Task: estimate the rVV10 result for a thin film exposing the (100) face of La₂IrGe (thickness t ≈ 11 Å (ordered-cell indices), Sc substitution at the outermost La sites).
Answer: density of electronic states g(E) within roughly 0.2 eV on either side of the Fermi level 1.150 states/eV per atom

Task: estimate the vdW-DF3-opt2 result for the (001) face of AgCu₃ [P4/nmm] (d_slab = 13.7 Å).
Answer: density of electronic states g(E) within roughly 0.2 eV on either side of the Fermi level 0.286 states/eV per atom

Q: What does r2SCAN+D3(BJ)+SOC give for the (111) face of tellurium [Pm3̄m] (d_slab = 10.9 Å)?
A: The density of electronic states g(E) within roughly 0.2 eV on either side of the Fermi level is 0.423 states/eV per atom.

Task: estimate the DFT-LDA result for a thin film exposing the (112̄0) face of ScInAl (t ≈ 14 Å, outermost Al atoms replaced with Cd).
Answer: density of electronic states g(E) within roughly 0.2 eV on either side of the Fermi level 0.623 states/eV per atom

Q: What does v2-sregTM give for a thin film exposing the (101) face of Zr₆C₂N (approximately 10 Å in thickness, {301}-oriented with respect to the parent tetragonal axes)?
A: The density of electronic states g(E) within roughly 0.2 eV on either side of the Fermi level is 0.725 states/eV per atom.

Task: estimate the HSE06 hybrid DFT result for the (101) face of SrNi₄In₂ [I4/mcm] (d_slab = 5.5 Å).
Answer: density of electronic states g(E) within roughly 0.2 eV on either side of the Fermi level 0.363 states/eV per atom

Q: What does DFT (PBEsol) give for the (100) face of CaPtGeSi₂ [I4mm] (d_slab = 8.5 Å) (remark: doubtful)?
A: The density of electronic states g(E) within roughly 0.2 eV on either side of the Fermi level is 0.354 states/eV per atom.

Q: What does HSE06 hybrid DFT give for TiTa₂Ge₆ [C222]?
A: The density of electronic states g(E) within roughly 0.2 eV on either side of the Fermi level is 0.221 states/eV per atom.

Q: What does WC give for the (110) surface of La3Ag2Zn [P4/mmm] (7.9 Å film)?
A: The density of electronic states g(E) within roughly 0.2 eV on either side of the Fermi level is 1.205 states/eV per atom.

Q: What does r2SCAN+SOC give for the (110) face of MoPd₂Ge₃ [Pmc2₁] (d_slab = 10.0 Å)?
A: The density of electronic states g(E) within roughly 0.2 eV on either side of the Fermi level is 0.441 states/eV per atom.

Q: What does r2SCAN meta-GGA give for the (110) face of Sr₂MgAu [P4/mmm] (d_slab = 13.4 Å) (remark: doubtful)?
A: The density of electronic states g(E) within roughly 0.2 eV on either side of the Fermi level is 0.904 states/eV per atom.

Task: estimate the HSE06 hybrid DFT result for the (110) face of Sc₂Zr₃Ni₂ [C2/m] (d_slab = 9.3 Å).
Answer: density of electronic states g(E) within roughly 0.2 eV on either side of the Fermi level 0.772 states/eV per atom